crystal  symmetry  case  method  remark  net magnetic moment [μB per atom]  experimental value
rhombohedral MgCoO₃  R3̄  (0001) facet, slab thickness = 13.5 Å  r2SCAN+rVV10  -  0.20  -
rhombohedral ZnMoF₆  R3̄  -  DFT (PBEsol)  -  0.25  -
Ru₄Co  -  thin film exposing the (0001) face, ~11 Å thick ({111} of the parent cubic lattice)  DFT (PBEsol)  doubtful  0.26  -
monoclinic Ti₂MnS₆  C2/m  -  TASK  -  0.33  -
rhombohedral Fe₃Ga₂  R3̄m  -  PBEsol+SOC  -  1.23  -
tetragonal NbCrC₂  P4/mmm  -  DFT (PBEsol)  -  0.43  -
tetragonal YVGe  P4/nmm  -  DFT (PBEsol)  -  0.17  -
CsCl-type GdCu  -  -  WC  -  3.59  -
hexagonal TiNi₆Ge₆  P6/mmm  (101̄1) facet, slab thickness = 7.5 Å  DFT (PBEsol)  -  0.00  -
orthorhombic Ca₃Mg₃Ni₄O₁₂  Cmmm  -  DFT (PBEsol)  -  0.15  -
Co4Ni3  Immm  (100) surface, 4.9 Å film  DFT (PBEsol)  -  1.32  -
rhombohedral WCo  R3̄m  (101̄0) facet, slab thickness = 6.2 Å  DFT (r2SCAN)  -  0.65  -
tetragonal ZrWCoSi₂  I4̄m2  (100) facet, slab thickness = 3.7 Å  DFT (PBEsol)  -  0.00  -
tetragonal CuFeSb  P4/nmm  (100) facet, slab thickness = 5.8 Å  DFT (r2SCAN)  -  0.95  -
orthorhombic Fe₄RuCoAl₆  Cmmm  -  r2SCAN+rVV10  -  0.33  -
monoclinic Cu₃O₂F₂  P2₁/c  -  DFT (PBEsol)  doubtful: two programs disagree under PBEsol  0.13  -
monoclinic HfVS₂Se₂  Pm  2D sheet, 1-layer-thick film  DFT (LDA)  -  0.18  -
hexagonal Fe₃Si (triiron silicide)  P6₃/mmc  -  v2-sregTM  -  1.50  Fe3Si (D0_3, Fm-3m): saturation moment per atom 1.15 μB (polycrystal, 300 K, MPMS magnetometry)
rhombohedral PtPdNi₂  R3̄m  -  DFT (r2SCAN)  -  0.49  -
orthorhombic Sc₃CoCu₂  Cmmm  (010) facet, slab thickness = 6.7 Å  DFT (PBEsol)  -  0.02  -
orthorhombic BaPbVO₄  Cmcm  -  DFT (r2SCAN)  -  0.14  -
Sc2Ti2Cu8In3Ga  I4/mmm  -  DFT (PBEsol)  -  0.06  -
tetragonal Fe₂Co₅Ni₂Si  P4/mmm  (110) facet, slab thickness = 6.9 Å  DFT (PBEsol)  -  1.31  -
orthorhombic Fe₂CoPtB₂  Fmm2  (110) facet, slab thickness = 7.4 Å  DFT (r2SCAN)  -  1.15  -